Crystal & System & Method & Remark & log10 of the ratio of the uptake rate on Cu(111) to that on SiOCH at 150 °C & log10 of the ratio of the uptake rate on Cu(111) to that on SiOCH at 250 °C & log10 of the ratio of the uptake rate on Cu(111) to that on SiOCH at 350 °C \\
\hline
bare Cu(111) versus methylated amorphous SiO2 (a model of SiOCH), with 2.8 Si-CH3 and 1.4 OH per nm² & initial uptake of bis(cyclopentadienyl)cobalt after the inhibitor acetylacetone (enol) (100 Pa; a full layer wherever it stays), precursor at 10 Pa & transition-state theory on rev-vdW-DF2//r²SCAN+rVV10 (no better than guessing on published processes) & this method missed its lab check on sticking probabilities; first steps on ideal surfaces, not a film's selectivity; one patch of a glass that a learned potential made; the slab may have a lower form; this approach missed its lab check on selectivity; uptake on Cu(111) is rough & 10.5 & 7.4 & 5.4 \\